According to DFT-r2SCAN, Al6AsP5 (space group Cm, monoclinic) (remark: doubtful) has a conduction-band effective mass of 0.32 m0. According to TASK, S (space group P3221, trigonal) (under biaxial strain of +3% in the (11-20) plane) (remark: doubtful) has a conduction-band effective mass of 0.79 m0. At the DFT-r2SCAN level, tetragonal perovskite SrHfO3 (+1.5% [110] uniaxial strain, lateral dimensions fixed) shows a conduction-band effective mass of 0.61 m0. According to rSCAN, OsIn3 (space group P42/mnm, tetragonal) has a conduction-band effective mass of 0.56 m0. At the DFT-PBEsol level, scheelite-type PbWO4 (space group I41/a) (+0.5% uniaxial strain along [001]) shows a conduction-band effective mass of 0.97 m0. According to TPSS, Cs2LiInCl6 (space group Fm-3m, cubic) has a conduction-band effective mass of 0.51 m0. At the r²SCAN+D3(BJ) level, AgBC4PN3 (space group R3m, rhombohedral) (+2.4% [11-20] uniaxial strain) (remark: doubtful) shows a conduction-band effective mass of 3.29 m0. According to MS2, Li5PSe (space group P4/mmm, tetragonal) has a conduction-band effective mass of 0.46 m0. At the vdW-DF-cx level, NiN4H6O4 (space group C2/m, monoclinic) shows a conduction-band effective mass of 3.03 m0. According to HSE12, CdI2-type HfS2 (+2% [0001] uniaxial strain, lateral dimensions fixed) has a conduction-band effective mass of 0.58 m0. At the MVS level, PtS2 (space group P63mc, hexagonal) (lattice parameters set to PbS2 values) shows a conduction-band effective mass of 0.46 m0. At the DFT-HSE06 level, cubic NaTaO3 (space group Pm-3m) (remark: doubtful) shows a conduction-band effective mass of 0.41 m0. According to DFT (LDA), CO2 (space group Pa-3) (at 6 GPa) has a conduction-band effective mass of 0.90 m0. According to BEEF-vdW, Ti3Ni3PtSb4 (space group Cm) (on the lattice of Ti3Ni3PtBi4) has a conduction-band effective mass of 0.96 m0. According to DFT-r2SCAN, Cu2CdSiTe4 (space group Ama2, orthorhombic) (shear strain of +2.25% between the [100] and [010] directions) (remark: doubtful) has a conduction-band effective mass of 0.27 m0. According to AM05, ScHf2NbO8 (space group I-4m2, tetragonal) (lattice parameters set to AlHf2NbO8 values) has a conduction-band effective mass of 1.08 m0.